## SnIn2ZnN4 (Pmm2, #25)
PBEsol results
computed energy band gap: 0.00 eV

## GaCo3Sc2 (P63/mmc, #194), (10-10) surface, 12.9 Å film
r²SCAN+rVV10 results
density of electronic states g(E) within roughly 0.2 eV on either side of the Fermi level: 0.626 states/eV per atom
DOS spin polarization near EF: -22.52 %
highest spin moment of any atom: 1.861 μ_B

## Zn5Cu4Ba2 (C2/m, #12), (001) surface, 18.7 Å film
HSE06 results
remark: doubtful: it includes the strain energy of another functional's geometry
surface energy per unit area: 0.66 J/m²

## Co5Se8 (F-43m, #216), (001) surface, 14.5 Å film
r2SCAN results
workfunction: 5.14 eV

## W3NbS6Se2 (P3m1, #156), neutral Nb vacancy, 48-atom cell, from the pure elements
r²SCAN+D3(BJ) results
defect formation enthalpy ΔHf: 5.97 eV

## Cu2Pt2Co (R3m, #160)
EAM (force field) results
cell volume per atom: 12.6 Å³/atom

## ordered Ge0.5Sn0.5Se0.25S0.25Te0.5 (Pm, #6)
PBEsol results
E_mix (ref. GeSnSTe and GeSnSeTe, both R3m): 2.454 meV atom⁻¹

## Al8ZnNi6 (R-3, #148), Cd incorporated on the Al sublattice (11-fold site), 1 in 16
LDA results
density of electronic states g(E) within roughly 0.4 eV on either side of the Fermi level: 0.354 states/eV per atom

## Al8Co4Sc (Immm, #71), Pb incorporated on the Al sublattice (next to 5 Al, 4 Co and 1 Sc), 1 in 16
PBEsol results
remark: doubtful: it relaxed to a cell whose proportions differ from the given one's by over 8%
density of electronic states g(E) within roughly 0.4 eV on either side of the Fermi level: 0.694 states/eV per atom

## GaAu2Mn (Fm-3m, #225), (110) surface, 6.7 Å film
r2SCAN results
workfunction: 4.58 eV

## kesterite-type ZnAg2GeSe4, Cl incorporated on the Se sublattice, 1 in 16
HSE06 results
computed largest energy gap near the Fermi level: 0.644 eV
computed energy gap between occupied and unoccupied states: 0.644 eV
cell spin magnetic moment: 1 μ_B
highest spin moment of any atom: 0.233 μ_B

## SbSeCl (P63mc, #186), As incorporated on the Se sublattice, 1 in 18
BEEF-vdW results
remark: doubtful: the moment doesn't fit the electron count, so bands are partly filled on this k-mesh
cell spin magnetic moment: 0.753 μ_B
highest spin moment of any atom: 0.092 μ_B